La4CSe3 (No. 13); DFT-PBEsol; Debye temperature from elastic wave velocities: 283.9 K